Calculated properties

Within r²SCAN, YMnCoC2 (I-4m2) is found to have an interband imaginary permittivity ε″ at 3 eV of 11 and an interband imaginary permittivity ε″ at 5 eV of 9.2.
La2Sn3Zn3 (Pmmm) was studied in r²SCAN, where its interband imaginary permittivity ε″ at 0.5 eV equals 90, its interband imaginary permittivity ε″ at 0.75 eV equals 50, its interband imaginary permittivity ε″ at 1 eV equals 34, its interband imaginary permittivity ε″ at 1.25 eV equals 35, its interband imaginary permittivity ε″ at 1.5 eV equals 32 and its interband imaginary permittivity ε″ at 2 eV equals 21.
Within r²SCAN, Sc4SnSbN2 (P-6m2) is found to have an interband imaginary permittivity ε″ at 3 eV of 8.7 and an interband imaginary permittivity ε″ at 5 eV of 7.1.
Ca2GaZn (Amm2) was studied in r²SCAN, where its interband imaginary permittivity ε″ at 0.5 eV equals 45, its interband imaginary permittivity ε″ at 0.75 eV equals 30, its interband imaginary permittivity ε″ at 1 eV equals 29, its interband imaginary permittivity ε″ at 1.25 eV equals 30, its interband imaginary permittivity ε″ at 1.5 eV equals 24 and its interband imaginary permittivity ε″ at 2 eV equals 10.
La2Ni2Al (Immm) was studied in r²SCAN, where its interband imaginary permittivity ε″ at 0.5 eV equals 64, its interband imaginary permittivity ε″ at 0.75 eV equals 52, its interband imaginary permittivity ε″ at 1 eV equals 40, its interband imaginary permittivity ε″ at 1.25 eV equals 33, its interband imaginary permittivity ε″ at 1.5 eV equals 29 and its interband imaginary permittivity ε″ at 2 eV equals 22.
ordered W0.75Mo0.25 (P4/mmm) was studied in r²SCAN, where its interband imaginary permittivity ε″ at 3 eV equals 23 and its interband imaginary permittivity ε″ at 5 eV equals 23.
Within r²SCAN, PdAsS (Pmn21) is found to have an interband imaginary permittivity ε″ at 0.5 eV of 23, an interband imaginary permittivity ε″ at 0.75 eV of 31, an interband imaginary permittivity ε″ at 1 eV of 16, an interband imaginary permittivity ε″ at 1.25 eV of 14, an interband imaginary permittivity ε″ at 1.5 eV of 13 and an interband imaginary permittivity ε″ at 2 eV of 12.
CuGaHfSc (F-43m) was studied in r²SCAN, where its interband imaginary permittivity ε″ at 0.5 eV equals 27, its interband imaginary permittivity ε″ at 0.75 eV equals 44, its interband imaginary permittivity ε″ at 1 eV equals 33, its interband imaginary permittivity ε″ at 1.25 eV equals 29, its interband imaginary permittivity ε″ at 1.5 eV equals 22 and its interband imaginary permittivity ε″ at 2 eV equals 19.